| compound | space group | theory | result |
|---|---|---|---|
| GdSbTe | P4/nmm, No. 129 | r2SCAN meta-GGA | largest local moment 7.07 μB; magnetization 0.00 T; magnitude of the spin polarisation P at the Fermi energy 0.0 %; E(lowest non-FM order) − E(FM) -6 meV per magnetic atom |
| Be2(BH4)F3 | P21, No. 4 | r2SCAN+rVV10 | mass density 1.52 g/cm^3; formation energy with respect to competing phases 27 meV atom⁻¹; cohesive energy (E_coh) 4.24 eV atom⁻¹ |
| Li6BiH2I | P63/mmc, No. 194 | DD-RSH-CAM with spin-orbit coupling | calculated bandgap energy 2.15 eV |
| Cs2Co2O5 | P1 | r2SCAN+U | mass density 4.04 g/cm^3; formation energy with respect to competing phases 107 meV atom⁻¹ |